First-principles data

At the TASK on r2SCAN+rVV10 geometries level, a shorted capacitor of tetragonal (P4mm) PbZr0.5Ti0.5O3 (001) between Ir(001) electrodes (17 cation planes thick, ending in (Zr,Ti)O2, ordered alloy, fcc Ir strained to fit the film, abrupt single-domain model) (remark: not checked against measurements; carriers spilled into the film in r2SCAN+rVV10, so barriers and fields reflect a pinned band edge, not the interface) shows an out-of-plane electric field in the film (negative if it opposes the polarization) of -4.3 MV/cm.
According to HSE06 hybrid DFT, Cl on O's site next to Si on Zr's site in monoclinic ZrO2 (space group P21/c) (in its lowest form at each charge) (remark: not checked against measurements) has a lowest principal value of the elastic dipole (positive if it expands the crystal) (charge -1, Fermi level at the valence band top) of 1.6 eV, a middle principal value of the elastic dipole (positive if it expands the crystal) (charge -1, Fermi level at the valence band top) of 6.2 eV and a highest principal value of the elastic dipole (positive if it expands the crystal) (charge -1, Fermi level at the valence band top) of 12.3 eV.
According to r2SCAN ΔSCF, a complex of a Mg-on-Si substitution and an O-on-C substitution in 4H-CSi (space group #186) (4H polytype, charge 0, on the Si site with 4 C at 1.88 to 1.89 Å and the C site with 4 Si at 1.88 to 1.90 Å, atom: C with 3 Si at 1.80 to 1.82 Å and 1 Mg at 2.06 Å, 2.1 Å from the defect) (remark: such values missed their lab check) has a core-level C 1s binding-energy shift (relative to the same site in the perfect crystal) of -1.25 eV, a core-level C 1s binding-energy shift (relative to the mean over C's sites in the perfect crystal) of -1.27 eV, an initial-state part of the C 1s shift (relative to the same site in the perfect crystal) of -1.25 eV and a final-state (screening) part of the C 1s shift (relative to the same site in the perfect crystal) of 0.00 eV.
At the HSE06-D3(BJ)//r2SCAN+rVV10 level, the reaction Zr* + 4 F* + 3 SiI4(g) → Zr vacancy + ZrFI3(g) + 3 SiFI3(g) at a top Zr atom (originally bonded to 6 F) on β-ZrF4(-111) (1.80 nm² cell) (remark: r2SCAN+rVV10 missed its lab check on which materials etch) shows an overall reaction energy per atom removed of 1.91 eV.
At the LAK on r2SCAN geometries level, an O atom (bonded to 2 Ga and 1 Zn; 3.68 Å from the defect) at interstitial H (charge -1; as a hydroxyl; nearest metals Ga at 2.5 Å, Zn at 2.6 Å, Zn at 2.8 Å, Zn at 2.8 Å and Ga at 3.1 Å) in amorphous Ga-Zn-O with Ga:Zn = 1:1 (remark: such values missed their lab check; a learned potential made the glass; metals trap two of the electrons; includes a lasting rearrangement of the glass) shows a quadrupole coupling C_Q of ¹⁷O of 4.71 MHz.
At the DFT-LDA level, polar orthorhombic (Pca21) HfO$_{2}$ with Gd on 6.25% of the cation sites and compensating vacancies on 1.56% of the O sites (epitaxially strained to the (001) plane of the polar phase at +1% biaxial strain, in its own lowest-energy orientation, single Hf$_{30}$Gd$_{2}$O$_{63}$ SQS) (remark: not checked against measurements; 4f levels left out) shows a calculated band gap (counting any defect levels) of 3.39 eV.
According to harmonic transition-state theory on r2SCAN+rVV10//rev-vdW-DF2, IrF* → Ir* + F* on Ir(100) (remark: the same calculation in rev-vdW-DF2 missed its lab check on barriers) has a log10 of the forward rate constant in s⁻¹ (200 °C) of -2.6, a log10 of the forward rate constant in s⁻¹ (300 °C) of 0.1, a log10 of the forward rate constant in s⁻¹ (400 °C) of 2.0 and a log10 of the backward rate constant in s⁻¹ (300 °C, per site at unit coverages) of 9.0.
According to PBE0-D3(BJ)/SMD//B3LYP-D4, the aqueous oxidation of the Si-Si bond of Si(OH)-Si at a corner of a ten-atom cage cut from silicon and capped with H, as on a (111) face (a cluster model of silicon) by peracetic acid with HF (alternative pathway (not the lowest found), one-step oxidation, +3 explicit H2O, 1 M etchant preassociated) (remark: this method missed its lab check) has a Gibbs energy barrier at 25 °C (largest rise from the reactants or any minimum reached first) of 80.9 kJ/mol.
At the r2SCAN meta-GGA level, an In atom (bonded to 5 O; to 6 O without the defect; 3.59 Å from the defect) at interstitial H (charge -1; as H on metal; nearest metals In at 1.9 Å, In at 2.0 Å, Zn at 2.5 Å, In at 3.0 Å and In at 3.6 Å) in amorphous In-Ga-Zn oxide (In:Ga:Zn = 10:1:1) (remark: not checked against measurements; a learned potential made the glass; usually not the lowest form at this charge; without the cell's charged background, about 0.2 eV higher per unit of positive charge; with the core hole its sign may differ) shows an initial-state In 1s binding-energy shift (relative to its element's mean in the defect-free film) of 0.48 eV and an initial-state In 1s binding-energy shift (relative to the same atom without the defect) of -0.12 eV.
At the HSE06 on r2SCAN geometries level, a Zn atom (neighbours O at 1.90, 2.01 and 2.07 Å; H at 1.68 Å; nearest metal Zn at 2.63 Å; 1.68 Å from the defect) at interstitial H (charge -1; as H on metal; nearest metals Zn at 1.7 Å, Zn at 1.8 Å, Zn at 2.8 Å, Zn at 3.0 Å and In at 3.0 Å) in a-In–Ga–Zn–O with cation ratio In:Ga:Zn = 1:1:2 (remark: such values missed their lab check; a learned potential made the glass; usually not the lowest form at this charge; the sign means little, as η is near 1) shows a quadrupole coupling C_Q of ⁶⁷Zn of -25.4 MHz and a field-gradient asymmetry η of 0.98.
According to r2SCAN+rVV10, the reaction Si-H + HCl → Si-Cl + H2 of one molecule with one Si-H bond in non-crystalline SiCN hydrogenated to 21 at.% H (cell formula Si$_{46}$N$_{32}$C$_{26}$H$_{28}$) (at one 1.5 Å bond picked as typical, with the attacked Si bonded to H at 1.50, C at 1.82, C at 1.84 and C at 1.88 Å, and the leaving H to 1 Si, in the product) (remark: the glass is a bond-switching model) has a Bader charge of the attacked Si of 2.80 e and a Bader charge of the molecule's Cl of -0.78 e.
At the DD-r2SCAN level, an oxygen divacancy in ordered Hf$_{0.5}$Zr$_{0.5}$O$_{2}$ (space group #7) (on the O site with 2 Hf + 1 Zr neighbours at a mean 2.11 Å and the O site with 2 Hf + 2 Zr neighbours at a mean 2.19 Å, net spin 0 μB at charge -2 and 1 μB at charge -3) (remark: one charge is never the lowest (negative U); such values missed their lab check) shows a vertical photoionization energy (electron release from charge -3) of 1.50 eV.
According to HSE06-D3(BJ)//r2SCAN+rVV10, the reaction O-H* + BCl3 + MeNH2 → O-BCl2* + MeNH2·HCl (first ligand exchange) on α-cristobalite SiO$_{2}$(101) with a single-silanol density of 4.9 nm⁻² (computational cell spanning 1.63 nm^2) (remark: r2SCAN+rVV10 missed its lab check on barriers; a barrierless path may exist; a higher saddle may lie on the way; the saddle covers only a later part of the step) has an activation barrier (from the start of the path) of 0.21 eV, a transition-state energy (relative to the separated reactants) of -2.51 eV and an overall barrier (largest rise from any state to a later one, desorption included) of 1.47 eV.
At the DD-PBE0 level, H interstitial in amorphous In-Zn-O (In:Zn = 1:3) (E$_{F}$ at CBM, ½H$_{2}$ as reference state, 153-atom structure no. 3) (remark: a learned potential made the glass; not checked against measurements; includes a lasting rearrangement of the glass) shows a formation energy at the most stable site (charge -1, as a hydroxyl beside two trapped electrons) of 0.41 eV.
At the r2SCAN meta-GGA level, Li migration by the interstitial mechanism in Ti3SiC2 (space group P63/mmc) shows a Bader charge of Li (at the transition state) of 0.80 e, a magnetic moment of Li (at the transition state) of 0 μB, a relaxation volume (at the transition state) of 9.7 Å³, a shortest Li-Si distance (at the transition state) of 2.15 Å and a shortest Li-Ti distance (at the transition state) of 2.44 Å.
At the rev-vdW-DF2 level, a 1T-PtSe$_{2}$-monolayer-supported Zn6 cluster (most stable structure located, not reacted with the substrate) (remark: the same calculation in r2SCAN+rVV10 missed its lab check; a larger cell may hold a lower, longer shape) shows a binding energy per atom against isolated adatoms (positive if bound) of 0.18 eV, an energy to detach one atom as an isolated adatom of -0.05 eV, an energy per atom relative to the bulk metal of 0.73 eV, a binding energy per atom against free atoms (positive if bound) of 0.37 eV, an energy to split into adsorbed clusters of 4 and 2 atoms of 0.24 eV and an energy to split into adsorbed clusters of 3 and 3 atoms of 0.35 eV.
At the r2SCAN meta-GGA level, a Mn-on-Nb substitution in CNb (space group #225) (remark: not checked against measurements) shows a solution energy (against bulk Mn and bulk Nb) of 2.13 eV.
According to LAK on r2SCAN geometries, an O atom (bonded to 3 In; to 4 In without the defect; 3.31 Å from the defect) at interstitial H (charge -1; as a hydroxyl; nearest metals Zn at 2.4 Å, In at 2.6 Å, In at 2.9 Å, In at 3.0 Å and In at 3.0 Å) in amorphous In-Zn-O with In:Zn = 5:1 (remark: such values missed their lab check; a learned potential made the glass; the structure isn't a minimum in HSE06; it may ionize in a larger cell; metals trap two of the electrons, and in HSE06 such forms are almost never as stable as charge +1; includes a lasting rearrangement of the glass) has a quadrupole coupling C_Q of ¹⁷O of 3.50 MHz.
At the HSE06 on r2SCAN geometries level, a Zn atom (neighbours O at 1.95, 1.99 and 2.19 Å; H at 1.57 Å; nearest metal Ga at 2.84 Å; 1.57 Å from the defect) at an O vacancy holding one H (charge -1; as H on metal; the missing O was bonded to 2 Ga and 1 Zn; nearest metals Ga at 1.5 Å, Ga at 1.6 Å, Zn at 2.0 Å, Ga at 3.5 Å and Zn at 3.5 Å) in a-In–Ga–Zn–O with cation ratio In:Ga:Zn = 1:3:2 (remark: such values missed their lab check; a learned potential made the glass; metals trap two of the electrons, and in HSE06 such forms are almost never as stable as charge +1) shows a quadrupole coupling C_Q of ⁶⁷Zn of 30.2 MHz and a field-gradient asymmetry η of 0.87.
At the HSE06-D3(BJ)//r2SCAN+rVV10 level, the etch step *Al + *OH + HF(g) + H2O(g) → *Al-F + H2O(g) + H2O(g) (HF turning OH into H2O, with H2O as the proton's relay) on hydroxyl-covered alpha-Al$_{2}$O$_{3}$(0001) with 15.3 OH groups per square nanometer in bridging positions (in-plane supercell area: 1.37 nm2) (remark: not checked against measurements; a surface atom is also pulled from its site) shows a reaction energy (from the separated reactants to the separated products) of 1.96 eV and a reaction energy (from the separated reactants to the adsorbed products, before desorption) of 0.11 eV.
According to r2SCAN ΔSCF on r2SCAN+rVV10 geometries, a surface Hf atom (bonded to 6 O, and to O of the adsorbate; 2.0 Å below the adsorbate-free surface's top heavy atom) beside intact adsorbed Mo(CO)6 on hydroxylated m-HfO$_{2}$(-111) surface with terminal OH, bridging OH and H$_{2}$O coverages of 2.3, 2.3 and 2.3 nm⁻² (adsorbed at an areal density of 0.76/nm²) (remark: its lab check passed, but had no case like this; its calibration, in a metal, may not carry over; less sure for a transition metal in a compound) has a core-level Hf 4f7/2 binding energy (from the vacuum level of the adsorbate-free surface, calibrated to one measured line) of 21.16 eV.
At the HSE06 hybrid DFT level, a complex of a substitutional B atom and Li at an interstitial site in Ge (lowest-energy structure taken separately for each charge) shows a change in formation energy at a hydrostatic volume change of -1.5% (charge 0) of -106 meV, a change in formation energy at a hydrostatic volume change of +1.5% (charge 0) of 101 meV, a change in formation energy at -2% biaxial strain in the (001) plane in the most favourable orientation (charge 0) of -184 meV, a change in formation energy at +2% biaxial strain in the (001) plane in the most favourable orientation (charge 0) of 176 meV, a change in formation energy at -1% strain under uniaxial stress along [110] in the most favourable orientation (charge 0) of -49 meV and a change in formation energy at +1% strain under uniaxial stress along [110] in the most favourable orientation (charge 0) of 38 meV.
According to HSE06 on r2SCAN geometries, an O atom (bonded to 4 In at 2.12 to 2.36 Å) in a-In–Ga–Zn–O with cation ratio In:Ga:Zn = 3:1:1 (defect-free quenched configuration #5) (remark: such values missed their lab check; a learned potential made the glass) has a quadrupole coupling C_Q of ¹⁷O of 3.44 MHz.
According to r2SCAN meta-GGA, a neutral missing Ti atom in CTi (space group #225) (rich limits from the elemental reference phases or the onset of spontaneous vacancy formation, neglecting secondary compound phases) (remark: not checked against measurements; the vacancy reconstructs) has a formation energy (Ti-rich) of 5.12 eV and a formation energy (C-rich) of 4.32 eV.